We ran DD-r2SCAN on an interstitial Fe atom (Fe_i) in 4H-carborundum (net spin 2 μB at charge +2 and 3 μB at charge +1, in a metastable form at charge +2) (remark: a lower electronic state was found; such values missed their lab check) and found that its ΔE_rel at q = +2, initial geometry q = +1 is 0.41 eV, its S (q = +2, from the q = +1 geometry) is 7.0, its ħω_eff, charge state q = +2, along the +2/+1 configuration coordinate is 52 meV, its ΔE_rel at q = +1, initial geometry q = +2 is 0.42 eV, its S (q = +1, from the q = +2 geometry) is 7.2 and its ħω_eff, charge state q = +1, along the +2/+1 configuration coordinate is 51 meV.
When Sb on Si's site next to interstitial Cl in diamond cubic Si (space group Fd-3m) (net spin 0 μB at charge +2 and 1 μB at charge +1) is calculated with HISS (remark: one charge is never the lowest (negative U); the pair isn't bound at some charges; from an extrapolated curve; such values missed their lab check), the ΔE_rel at q = +1, initial geometry q = +2 is 0.17 eV and the S (q = +1, from the q = +2 geometry) is 9.8.
We ran DD-r2SCAN on a Ti-on-Si substitution (TiSi) in beta-trisilicon tetranitride (net spin 1 μB at charge -1 and 2 μB at charge -2) (remark: such values missed their lab check) and found that its ΔE_rel at q = -1, initial geometry q = -2 is 0.82 eV, its S (q = -1, from the q = -2 geometry) is 15, its ħω_eff, charge state q = -1, along the -1/-2 configuration coordinate is 46 meV, its ΔE_rel at q = -2, initial geometry q = -1 is 0.78 eV, its S (q = -2, from the q = -1 geometry) is 15 and its ħω_eff, charge state q = -2, along the -1/-2 configuration coordinate is 44 meV.
We ran DD-r2SCAN on Ti on Hf's site in HfO2 (space group Pca21) (net spin 0 μB at charge 0 and 1 μB at charge -1) (remark: such values missed their lab check) and found that its ΔE_rel at q = 0, initial geometry q = -1 is 1.10 eV, its S (q = 0, from the q = -1 geometry) is 22, its ħω_eff, charge state q = 0, along the 0/-1 configuration coordinate is 45 meV, its ΔE_rel at q = -1, initial geometry q = 0 is 1.16 eV, its S (q = -1, from the q = 0 geometry) is 24 and its ħω_eff, charge state q = -1, along the 0/-1 configuration coordinate is 43 meV.
When an interstitial Ir atom (Ir_i) in α-quartz silicon(IV) oxide (space group P3_221) (net spin 1 μB at charge +2 and 2 μB at charge +1, in a metastable form at charge +1) is calculated with HISS (remark: a lower electronic state was found; such values missed their lab check), the ΔE_rel at q = +2, initial geometry q = +1 is 1.62 eV, the S (q = +2, from the q = +1 geometry) is 56, the ħω_eff, charge state q = +2, along the +2/+1 configuration coordinate is 24 meV, the ΔE_rel at q = +1, initial geometry q = +2 is 2.07 eV, the S (q = +1, from the q = +2 geometry) is 100 and the ħω_eff, charge state q = +1, along the +2/+1 configuration coordinate is 17 meV.
We ran r²SCAN on a vacant O site (VO) in hexagonal lanthanum sesquioxide (space group P-3m1) (on the O site with 6 La neighbours at a mean 2.73 Å, net spin 0 μB at charge +2 and 1 μB at charge +1, in a metastable form at charge +2) (remark: such values missed their lab check) and found that its ΔE_rel at q = +2, initial geometry q = +1 is 0.80 eV, its S (q = +2, from the q = +1 geometry) is 35, its ħω_eff, charge state q = +2, along the +2/+1 configuration coordinate is 16 meV, its ΔE_rel at q = +1, initial geometry q = +2 is 0.94 eV, its S (q = +1, from the q = +2 geometry) is 37 and its ħω_eff, charge state q = +1, along the +2/+1 configuration coordinate is 20 meV.
When the complex formed by a vacant O site and a Hf-on-In substitution (VO–HfIn) in monoclinic indium gallium zinc oxide (space group P2/m) (with its cations ordered, on the In site with 6 O neighbours at a mean 2.19 Å and the O site with 3 In + 1 Zn neighbours at a mean 2.12 Å, net spin 1 μB at charge +2 and 0 μB at charge +1, in a metastable form at charge +2) is calculated with HISS (remark: one charge is never the lowest (negative U); the pair isn't bound at some charges; such values missed their lab check), the ΔE_rel at q = +2, initial geometry q = +1 is 1.43 eV and the ΔE_rel at q = +1, initial geometry q = +2 is 1.14 eV.
We ran r²SCAN on a vacancy of O in HfZrO4 (space group Pc) (on the O site with 2 Hf + 2 Zr neighbours at a mean 2.19 Å, net spin 1 μB at charge -1 and 0 μB at charge -2) (remark: one charge would lose its carrier to a band; from an extrapolated curve; such values missed their lab check) and found that its ΔE_rel at q = -2, initial geometry q = -1 is 0.53 eV and its S (q = -2, from the q = -1 geometry) is 12.
When Re on Ga's site in wurtzite GaN (space group P63mc) (net spin 0 μB at charge +4 and 1 μB at charge +3) is calculated with DD-r2SCAN (remark: an unsure charge correction; such values missed their lab check), the ΔE_rel at q = +4, initial geometry q = +3 is 0.61 eV, the S (q = +4, from the q = +3 geometry) is 12, the ħω_eff, charge state q = +4, along the +4/+3 configuration coordinate is 45 meV, the ΔE_rel at q = +3, initial geometry q = +4 is 0.64 eV, the S (q = +3, from the q = +4 geometry) is 12 and the ħω_eff, charge state q = +3, along the +4/+3 configuration coordinate is 46 meV.
We ran r²SCAN on a vacancy of O in HfSiO4 (space group I41/amd) (net spin 0 μB at charge +2 and 1 μB at charge +1) (remark: one charge is never the lowest (negative U); such values missed their lab check) and found that its ΔE_rel at q = +2, initial geometry q = +1 is 2.45 eV and its ΔE_rel at q = +1, initial geometry q = +2 is 2.19 eV.
We ran HSE06 on an interstitial Ir atom (Ir_i) in α-aluminum(III) oxide (net spin 0 μB at charge +1 and 1 μB at charge 0) (remark: one charge is never the lowest (negative U); such values missed their lab check) and found that its ΔE_rel at q = +1, initial geometry q = 0 is 2.09 eV, its S (q = +1, from the q = 0 geometry) is 63, its ħω_eff, charge state q = +1, along the +1/0 configuration coordinate is 28 meV, its ΔE_rel at q = 0, initial geometry q = +1 is 2.10 eV, its S (q = 0, from the q = +1 geometry) is 73 and its ħω_eff, charge state q = 0, along the +1/0 configuration coordinate is 25 meV.
We ran HSE06 on a vacancy of Zn in wurtzite ZnO (space group P63mc) (net spin 1 μB at charge -1 and 0 μB at charge -2) (remark: such values missed their lab check) and found that its ΔE_rel at q = -1, initial geometry q = -2 is 0.54 eV, its S (q = -1, from the q = -2 geometry) is 16, its ħω_eff, charge state q = -1, along the -1/-2 configuration coordinate is 25 meV, its ΔE_rel at q = -2, initial geometry q = -1 is 0.86 eV, its S (q = -2, from the q = -1 geometry) is 23 and its ħω_eff, charge state q = -2, along the -1/-2 configuration coordinate is 32 meV.
We ran HISS on Cu on a lattice site (CuC) in diamond (carbon) (net spin 2 μB at charge -1 and 1 μB at charge -2) (remark: such values missed their lab check) and found that its ΔE_rel at q = -1, initial geometry q = -2 is 0.16 eV, its S (q = -1, from the q = -2 geometry) is 3.2, its ħω_eff, charge state q = -1, along the -1/-2 configuration coordinate is 49 meV, its ΔE_rel at q = -2, initial geometry q = -1 is 0.16 eV, its S (q = -2, from the q = -1 geometry) is 3.2 and its ħω_eff, charge state q = -2, along the -1/-2 configuration coordinate is 52 meV.
We ran r²SCAN on Ir on In's site in zinc-blende InP (space group F-43m) (net spin 2 μB at charge 0 and 3 μB at charge -1) (remark: the spin is unsure; such values missed their lab check) and found that its ΔE_rel at q = 0, initial geometry q = -1 is 0.14 eV, its S (q = 0, from the q = -1 geometry) is 9.0, its ħω_eff, charge state q = 0, along the 0/-1 configuration coordinate is 13 meV, its ΔE_rel at q = -1, initial geometry q = 0 is 0.14 eV, its S (q = -1, from the q = 0 geometry) is 9.1 and its ħω_eff, charge state q = -1, along the 0/-1 configuration coordinate is 14 meV.
When an O-on-P substitution (OP) in 3C-gallium monophosphide (net spin 1 μB at charge 0 and 0 μB at charge -1) is calculated with HSE06 (remark: such values missed their lab check), the ΔE_rel at q = 0, initial geometry q = -1 is 1.03 eV and the ΔE_rel at q = -1, initial geometry q = 0 is 0.46 eV.
When a Zr-on-Al substitution (ZrAl) in wurtzite aluminium nitride (net spin 1 μB at charge 0 and 2 μB at charge -1) is calculated with DD-r2SCAN (remark: such values missed their lab check), the ΔE_rel at q = 0, initial geometry q = -1 is 0.80 eV, the S (q = 0, from the q = -1 geometry) is 16, the ħω_eff, charge state q = 0, along the 0/-1 configuration coordinate is 43 meV, the ΔE_rel at q = -1, initial geometry q = 0 is 0.74 eV, the S (q = -1, from the q = 0 geometry) is 15 and the ħω_eff, charge state q = -1, along the 0/-1 configuration coordinate is 42 meV.
We ran r²SCAN on a Cr-on-In substitution (CrIn) in c-diindium trioxide (on the In site with 6 O neighbours at a mean 2.19 Å, net spin 2 μB at charge +1 and 3 μB at charge 0, in a metastable form at charge 0) (remark: from an extrapolated curve; such values missed their lab check) and found that its ΔE_rel at q = 0, initial geometry q = +1 is 0.85 eV and its S (q = 0, from the q = +1 geometry) is 18.
We ran r²SCAN on a P-on-O substitution (PO) in B1 magnesium monoxide (net spin 1 μB at charge 0 and 0 μB at charge -1) (remark: such values missed their lab check) and found that its ΔE_rel at q = 0, initial geometry q = -1 is 1.01 eV, its S (q = 0, from the q = -1 geometry) is 15, its ħω_eff, charge state q = 0, along the 0/-1 configuration coordinate is 56 meV, its ΔE_rel at q = -1, initial geometry q = 0 is 1.06 eV, its S (q = -1, from the q = 0 geometry) is 16 and its ħω_eff, charge state q = -1, along the 0/-1 configuration coordinate is 58 meV.
When a Mo-on-Zr substitution (MoZr) in baddeleyite (zirconium(IV) oxide) (net spin 0 μB at charge +2 and 1 μB at charge +1) is calculated with DD-r2SCAN (remark: such values missed their lab check), the ΔE_rel at q = +2, initial geometry q = +1 is 0.93 eV, the S (q = +2, from the q = +1 geometry) is 17, the ħω_eff, charge state q = +2, along the +2/+1 configuration coordinate is 48 meV, the ΔE_rel at q = +1, initial geometry q = +2 is 1.01 eV, the S (q = +1, from the q = +2 geometry) is 19 and the ħω_eff, charge state q = +1, along the +2/+1 configuration coordinate is 48 meV.